DFT results

amorphous InGaZnO4, Ga atom (bonded to 5 O; 3.99 Å from the defect) at an O vacancy holding one H (charge -1; as H on metal; the missing O was bonded to 3 In and 1 Zn; nearest metals Zn at 1.7 Å, In at 2.0 Å, In at 2.3 Å, In at 2.3 Å and Zn at 3.0 Å)
functional: LAK on r2SCAN geometries
remark: such values missed their lab check; a learned potential made the glass; it may ionize in a larger cell; metals trap two of the electrons, and in HSE06 such forms are almost never as stable as charge +1
quadrupole coupling C_Q of ⁷¹Ga: 11.7 MHz

amorphous InGaZnO_x (In/Ga/Zn molar ratio 1/2/1), Ga atom (bonded to 5 O; 3.38 Å from the defect) at interstitial H (charge -1; as a hydroxyl; nearest metals Ga at 2.5 Å, Ga at 2.6 Å, Ga at 2.6 Å, In at 2.7 Å and Ga at 3.4 Å)
functional: LAK on r2SCAN geometries
remark: such values missed their lab check; a learned potential made the glass; metals trap two of the electrons, and in HSE06 such forms are almost never as stable as charge +1; includes a lasting rearrangement of the glass
quadrupole coupling C_Q of ⁷¹Ga: 8.5 MHz

amorphous In-Ga oxide (In:Ga = 1:5), Ga atom (bonded to 5 O at 1.85 to 2.06 Å), defect-free, quenched sample 2
functional: r²SCAN
remark: such values missed their lab check; a learned potential made the glass
quadrupole coupling C_Q of ⁷¹Ga: -20.1 MHz
field-gradient asymmetry η: 0.43

amorphous Ga$_2$O$_3$, Ga atom (bonded to 4 O; 3.77 Å from the defect) at an O vacancy holding one H (charge -1; as H on metal; the missing O was bonded to 3 Ga; nearest metals Ga at 1.3 Å, Ga at 1.8 Å, Ga at 2.5 Å, Ga at 3.0 Å and Ga at 3.1 Å)
functional: LAK on r2SCAN geometries
remark: such values missed their lab check; a learned potential made the glass; metals trap two of the electrons, and in HSE06 such forms are almost never as stable as charge +1
quadrupole coupling C_Q of ⁷¹Ga: 11.9 MHz

amorphous Ga-Zn-O with Ga:Zn = 1:1, Ga atom (bonded to 5 O at 1.86 to 1.97 Å), melt-quench model no. 1, without defects
functional: HSE06 on r2SCAN geometries
remark: such values missed their lab check; a learned potential made the glass
quadrupole coupling C_Q of ⁷¹Ga: 13.8 MHz

amorphous InGaZnO_x (In/Ga/Zn molar ratio 1/1/2), Ga atom (bonded to 4 O; 3.53 Å from the defect) at an O vacancy holding two H (charge 0; as two H on metals; the missing O was bonded to 1 In, 1 Ga and 2 Zn; nearest metals In at 1.9 Å, Zn at 2.4 Å, Zn at 2.4 Å, Ga at 2.7 Å and Zn at 3.4 Å)
functional: HSE06 on r2SCAN geometries
remark: such values missed their lab check; a learned potential made the glass; includes a lasting rearrangement of the glass
quadrupole coupling C_Q of ⁷¹Ga: 26.9 MHz

amorphous Ga-Zn oxide (Ga:Zn = 1:2), Ga atom (bonded to 4 O at 1.81 to 1.89 Å), defect-free, quenched sample 2
functional: r²SCAN
remark: such values missed their lab check; a learned potential made the glass
quadrupole coupling C_Q of ⁷¹Ga: -7.8 MHz
field-gradient asymmetry η: 0.61

amorphous In-Ga-Zn oxide (In:Ga:Zn = 1:4:1), Ga atom (bonded to 4 O; 3.77 Å from the defect) at an O vacancy holding one H (charge +1; as H on metal; the missing O was bonded to 3 Ga; nearest metals Ga at 1.8 Å, Ga at 2.3 Å, Ga at 2.8 Å, Ga at 3.0 Å and Ga at 3.1 Å)
functional: LAK on r2SCAN geometries
remark: such values missed their lab check; a learned potential made the glass
quadrupole coupling C_Q of ⁷¹Ga: 24.3 MHz

amorphous In-Ga oxide (In:Ga = 1:2), Ga atom (bonded to 4 O and 1 H; to 5 O without the defect; 1.85 Å from the defect) at an O vacancy holding two H (charge +2; as one H on metal and a hydroxyl; the missing O was bonded to 4 Ga; nearest metals Ga at 1.8 Å, Ga at 2.0 Å, Ga at 2.2 Å, Ga at 2.2 Å and Ga at 3.3 Å)
functional: r²SCAN
remark: such values missed their lab check; a learned potential made the glass
quadrupole coupling C_Q of ⁷¹Ga: -16.6 MHz
field-gradient asymmetry η: 0.73

amorphous Ga-Zn-O with Ga:Zn = 2:1, Ga atom (bonded to 4 O; 3.04 Å from the defect) at an O vacancy holding one H (charge -1; as H on metal; the missing O was bonded to 2 Ga and 1 Zn; nearest metals Ga at 1.3 Å, Ga at 2.0 Å, Zn at 2.1 Å, Ga at 3.1 Å and Ga at 3.3 Å)
functional: r²SCAN
remark: such values missed their lab check; a learned potential made the glass; metals trap two of the electrons, and in HSE06 such forms are almost never as stable as charge +1
quadrupole coupling C_Q of ⁷¹Ga: -14.3 MHz
field-gradient asymmetry η: 0.54

amorphous InGaZnO_x (In/Ga/Zn molar ratio 1/3/6), Ga atom (bonded to 4 O; 3.88 Å from the defect) at interstitial H (charge -1; as a hydroxyl; nearest metals Ga at 2.3 Å, Zn at 2.4 Å, Zn at 2.7 Å, Zn at 2.8 Å and In at 3.0 Å)
functional: r²SCAN
remark: such values missed their lab check; a learned potential made the glass; metals trap two of the electrons, and in HSE06 such forms are almost never as stable as charge +1
quadrupole coupling C_Q of ⁷¹Ga: 24.9 MHz
field-gradient asymmetry η: 0.27

amorphous InGaZnO_x (In/Ga/Zn molar ratio 2/2/1), Ga atom (bonded to 5 O; 3.25 Å from the defect) at interstitial H (charge -1; as H on metal; nearest metals Ga at 1.6 Å, In at 1.9 Å, Ga at 2.7 Å, Zn at 3.1 Å and Ga at 3.2 Å)
functional: LAK on r2SCAN geometries
remark: such values missed their lab check; a learned potential made the glass; usually not the lowest form at this charge
quadrupole coupling C_Q of ⁷¹Ga: -10.4 MHz

amorphous In-Ga-O with In:Ga = 1:1, Ga atom (bonded to 4 O; 3.54 Å from the defect) at an O vacancy (charge +2; the missing O was bonded to 2 In and 1 Ga; nearest metals Ga at 2.5 Å, In at 2.5 Å, In at 2.6 Å, Ga at 2.7 Å and In at 3.4 Å)
functional: LAK on r2SCAN geometries
remark: such values missed their lab check; a learned potential made the glass
quadrupole coupling C_Q of ⁷¹Ga: 20.4 MHz

amorphous InGaZnO_x (In/Ga/Zn molar ratio 1/1/4), Ga atom (neighbours O at 1.80, 1.82, 1.85 and 1.94 Å; nearest metal Zn at 2.67 Å; 3.08 Å from the defect) at an O vacancy (charge +2; the missing O was bonded to 2 Ga and 1 Zn; nearest metals Zn at 2.6 Å, Ga at 3.0 Å, Zn at 3.1 Å, Ga at 3.1 Å and In at 3.1 Å)
functional: r²SCAN
remark: such values missed their lab check; a learned potential made the glass; includes a lasting rearrangement of the glass
quadrupole coupling C_Q of ⁷¹Ga: 22.3 MHz
field-gradient asymmetry η: 0.64

amorphous InGaZnO_x (In/Ga/Zn molar ratio 4/1/1), Ga atom (bonded to 4 O; 1.64 Å from the defect) at an O vacancy (charge +2; the missing O was bonded to 3 In and 1 Ga; nearest metals Ga at 1.6 Å, In at 2.1 Å, In at 2.5 Å, In at 2.8 Å and In at 3.3 Å)
functional: LAK on r2SCAN geometries
remark: such values missed their lab check; a learned potential made the glass
quadrupole coupling C_Q of ⁷¹Ga: 27.9 MHz

amorphous InGaZnO_x (In/Ga/Zn molar ratio 3/1/2), Ga atom (bonded to 4 O; 3.14 Å from the defect) at an O vacancy (charge 0; the missing O was bonded to 2 In and 1 Ga; nearest metals In at 1.5 Å, In at 1.6 Å, Ga at 2.9 Å, Ga at 3.1 Å and In at 3.4 Å)
functional: LAK on r2SCAN geometries
remark: such values missed their lab check; a learned potential made the glass; it may ionize in a larger cell; includes a lasting rearrangement of the glass
quadrupole coupling C_Q of ⁷¹Ga: 10.7 MHz